Simulation summary

- alpha-quartz SiO2, C–Li defect pair (C(O)–Li(i)), net magnetization 0 μB (q = +3), 1 μB (q = +2): HISS (remark: the same atoms are lower as another defect; one charge is never the lowest (negative U); the pair isn't bound at some charges; an unsure charge correction; such values missed their lab check) free-to-bound emission linewidth at 0 K (electron capture in charge state +3) 0.81 eV
- glassy AlOF, ligand transfer F* + HI → I* + HF, which hands I to a top Al atom (originally bonded to 4 F and 2 O), 1.39 nm² supercell: r²SCAN+rVV10 (remark: this method missed its lab check on barriers; a higher saddle may lie on the way; a lower path may exist; one site of one small amorphous model; the barrier may be largely the molecule's release from another site; the starting site has a lower form) barrier height measured from the adsorbed state 1.02 eV, transition state energy with respect to the separated reactants 0.32 eV, barrier for the reverse step, starting from the adsorbed products 0.00 eV, effective barrier including desorption, defined as the largest rise from any state to a later state 1.22 eV
- ordered AlSb0.5As0.5 in P-4m2, substitutional Sn impurity at the Sb site, ordered phase of the alloy: HSE06 hybrid DFT (remark: not checked against measurements) minimum stable charge q_min -1 e
- rutile SnO2 in P4_2/mnm, substitutional vanadium impurity at the Sn site, charge 0, spin 1/2, about D2h symmetry, nucleus: V with 6 O at 1.95 to 1.97 Å, part of the defect and with the most spin: HSE06 hybrid DFT Voronoi spin population of the atom 1.007 electrons, site-projected net spin of s character (PAW sphere) 0.008 electrons, spin-up minus spin-down p occupation in the atom's PAW sphere 0.009 electrons, d-orbital spin population in the atom's PAW sphere 0.988 electrons
- bare (0001) face of beta-Si3N4, As atom (bonded to 3 H, and to Si of the surface) of intact adsorbed AsH3, at a coverage of 0.67/nm²: HSE06 ΔSCF on r²SCAN+rVV10 geometries (remark: its lab check passed, but had no case like this; the surface is metastable, as it has a lower form; its calibration, in a metal, may not carry over; at best metastable, as a reacted form is lower) As 3d5/2 binding energy (referenced to the vacuum level of the adsorbate-free surface, calibrated to one measured line) 49.32 eV
- monoclinic Ga2O3, substitutional Be impurity at the Ga site, charge +1, spin 1, on the Ga site with 4 O at a mean 1.84 Å, about C1 symmetry, nucleus: Ga with 4 O at 1.83 to 1.87 Å, 5.13 Å from the atom with the most spin: DD-PBE0 on HSE06 geometries (remark: a lower, rearranged state exists; the isotropic part lacks core polarization) isotropic hyperfine parameter a(⁶⁹Ga) -12.2 MHz, axial hyperfine coupling constant b of ⁶⁹Ga (with A∥ = a + 2b) 0.32 MHz
- zinc-blende ZnSe in F-43m, substitutional B impurity at the Se site, charge state -1, 2 unpaired electrons, free-carrier scattering neglected: PBEsol (partly with r²SCAN force constants) + T-matrix and Boltzmann transport (remark: the same calculation in r2SCAN missed its lab check on dopants that give free carriers; the defect's scattering is probably a little low; leaves out scattering by the defect's spin or reorientation; from a small supercell, whose images affect the defect strongly) defect concentration nd that lowers κL by 10% at 300 K 3e+19 cm^-3, defect concentration nd that lowers κL by 50% at 300 K 4.2e+20 cm^-3
- normal In-O bond in the near-interface region of Al2O3 on cation-terminated In0.5Ga0.5As(001), 0.5 Å into the amorphous Al2O3 from interface 1, the upper cation-terminated (001) face of In0.5Ga0.5As against Al2O3, total charge 0, reaction: In-O + H2O → In-OH + H-O: r²SCAN + transition-state theory with a kT/h prefactor (remark: one path at one site in one model; the products have a lower arrangement; not checked against measurements) log10 k_−1 (k_−1 in s⁻¹, reverse step, ZPE-corrected) at 125 °C 4.3, log10 k_−1 (k_−1 in s⁻¹, reverse step, ZPE-corrected) at 400 °C 8.0
- ZnInGaO4 in R3m, Ge on Ga's site, ordered model, charge +1, no free-carrier scattering, 1e20 defects/cm³: HSE06 (partly with r²SCAN force constants) + T-matrix and Boltzmann transport (remark: the same calculation in r2SCAN missed its lab check on dopants that give free carriers; the defect's scattering is probably a little low; the real, disordered material conducts heat much less well) lattice thermal conductivity along the c axis at 300 K 17.5 W/(m K)
- NbSi2 in P6_222, vacancy-mediated migration of Hf, Nb-site substitutional–vacancy pair, vacancy also on the Nb site: RPBE on r²SCAN geometries (remark: the same calculation in r2SCAN missed its lab check; an upper bound) activation energy of diffusion at a fixed vacancy concentration 4.56 eV
- TaSi2 in P6_222, interstitial B (B(i)) diffusion, 2D migration within the (001) plane, highest saddle point, B with 2 Si + 1 Ta neighbours, host Si relaxed off-site: r2SCAN meta-GGA lower vibrational energy ħω of B perpendicular to the migration path (host atoms fixed) 53 meV, vibrational quantum of B for the higher of two modes orthogonal to the reaction coordinate (rigid host) 109 meV
- non-crystalline In-Zn oxide of metal composition In:Zn = 2:1, O atom (bonded to 4 In; 2.56 Å from the defect) at interstitial H (charge -1; as H on metal; nearest metals In at 1.8 Å, In at 1.9 Å, Zn at 2.9 Å, In at 3.0 Å and In at 3.2 Å): r2SCAN meta-GGA (remark: not checked against measurements; a learned potential made the glass; usually not the lowest form at this charge; without the cell's charged background, about 0.2 eV higher per unit of positive charge; with the core hole its sign may differ) O 1s BE shift (initial state only) vs. mean O BE of the defect-free film 0.01 eV, initial-state chemical shift of the O 1s XPS binding energy from the same atom's defect-free value -0.01 eV
- acid hydrolysis of the Hf–O bond in the HfO2 cluster model Hf(OH)3-OHf(OH)3 by aqueous H3O⁺, hydrolysis reaction, 6 additional explicit waters, etchant concentration 1 mol/L: ωB97M-V/SMD//B3LYP-D4 (remark: this method missed its lab check; includes the metal's uptake of water; the metal may hold too few waters; forms with a further bridge, which can be much lower, were left out) G(reactant complex) − G(separated reactants) at 25 °C -161.6 kJ/mol, activation free energy ΔG‡ for breaking the Hf-O bond at 25 °C (referenced to infinitely separated reactants) -99.3 kJ/mol, Gibbs free energy of the product complex relative to the separated reactants at 25 °C -130.4 kJ/mol
- HfZrO4 in Pc, N on O's site next to Ta on Hf's site, polar orthorhombic phase, Hf and Zr in alternate (001) planes, charge +2, at a 3-fold site of O, C1 symmetry, local vibrational mode: the only one: RPBE at r²SCAN's lattice (remark: its lab check passed, but had no case like this; may lie within the host's longitudinal optical band) harmonic wavenumber 795 cm-1
- gaseous InH(NEt2), name: (diethylamido)hydridoindium: binary-encounter-Bethe (BEB) theory on G0W0 levels//ωB97X-D3(BJ) (remark: not checked against measurements) peak position of the electron-impact ionization cross section 72 eV
- 4H-SiC, Si–O defect pair (Si(C)–O(i)), quasi-cubic C site, spin moment 1 μB in charge state +1 and 0 μB in charge state 0: DD-r²SCAN (remark: one charge is never the lowest (negative U)) generalized coordinate change ΔQ, charge states +1/0 2.13 amu^½ Å, maximum atomic displacement between charge states +1 and 0 0.23 Å